Simulation summary

crystal, space group, case, method, remark, result
Cs2MgMnCl6, I4/mmm, "Br substituting for Cl, 1 in 18", evGW@r²SCAN, -, calculated widest gap near the Fermi level 6.217 eV; calculated gap between filled and empty levels 6.217 eV
Ni3In, P63/mmc, "W substituting for In, 1 in 6", PBEsol, -, net spin moment of the cell 0.000 μB; largest spin moment on one atom 0.000 μB
tetragonal BaScP (barium scandium phosphide), "P4/nmm, no. 129", "(100) facet, 10.5 Å film", r²SCAN, -, mean distance to the nearest neighbour 2.848 Å; distance between the film's outermost nuclei 8.854 Å; shortest distance between two atoms 2.559 Å
orthorhombic CdSnHg₂Se₄ (cadmium tin mercury selenide), "Pmn2₁, no. 31", -, HSE06, -, volume 31.3 Å³/atom
Cr2Se3, P-31c, "Ti substituting for Cr (site 2 of 3), 1 in 16", r²SCAN, -, density of states within about 0.4 eV of the Fermi level 0.177 states/eV per atom; spin polarisation near the Fermi level 95.20 %; net spin moment of the cell 46 μB; largest spin moment on one atom 3.181 μB
monoclinic TaSn₃S₄Se₄, "Pm, no. 6", "freestanding sheet, 2 layers", HSE06+D3(BJ), doubtful, density of states within about 0.2 eV of the Fermi level 0.183 states/eV per atom
rhombohedral KYIn₂Cl₆ (potassium yttrium indium chloride), "R3, no. 146", "Ti(Y), 1 in 4", SevenNet-l3i5 (machine-learned potential), -, substitution energy 2.89 eV
triclinic Y₃CuO₆ (yttrium copper oxide), "P1̄, no. 2", "Lu(Y) (6-fold site), 1 in 9", HSE06, -, calculated widest gap near the Fermi level 2.851 eV; calculated gap between filled and empty levels 2.262 eV
tetragonal UNCl, "P4/nmm, no. 129", "Ta(U), 1 in 8", optB86b-vdW+U, doubtful, density of states within about 0.4 eV of the Fermi level 0.104 states/eV per atom; spin polarisation near the Fermi level 95.80 %
HgZn4Se2Te3, R3m, -, r²SCAN, -, volume 27.5 Å³/atom
antifluorite Mg₂Ge, "Fm3̄m, no. 225", "Ni(Mg), 1 in 32", PBEsol, "doubtful: the moment doesn't fit the electron count, so bands are partly filled on this k-mesh", net spin moment of the cell 0.889 μB; largest spin moment on one atom 0.448 μB
tetragonal ordered Zr₀.₅Ti₁.₅Ru, "P4/mmm, no. 123", "W(Ti) (13-fold site), 1 in 12", MS-B86bl, doubtful: it includes the strain energy of another functional's geometry, substitution energy 0.96 eV
tetragonal Sc₅SbTe₄(001) slab, "I4/m, no. 87", 8.7 Å film, r²SCAN, -, surface energy 0.41 J/m2
orthorhombic Sr₂PtH₆ (strontium platinum hydride), "Cmce, no. 64", "(110) facet, 5.1 Å film", HSE06, -, calculated smallest direct gap 3.498 eV
monoclinic TlHfS₂F(010) slab, "P2₁/m, no. 11", 12.7 Å film, HSE06, -, calculated smallest direct gap 2.213 eV
Ruddlesden-Popper Sr3Fe2O6, I4/mmm, "(101) surface, 3.7 Å film", HSE06, not the ground state; doubtful: this k-mesh is coarse for a metal, ionization energy 5.45 eV